α-cristobalite SiO2(101) with 4.9 single silanols per nm², gain peak (mostly the O-H stretch of OH bonded to B and Hf) in the infrared difference spectrum (after less before, reacting groups only, field normal to the surface, 20 cm-1 line width) of the step B-O-H* + HfCl4 → B-O-HfCl3* + HCl (earlier: BCl3 binds at O-H and loses Cl as HCl, then H2O replaces the grafted group's Cl with OH, releasing HCl (twice)), 1.6 nm² cell by r2SCAN+rVV10 (remark: not checked against measurements; the product may have lower forms) -> increase in I_IR per cell, reported as one line of the same peak amplitude 17 km/mol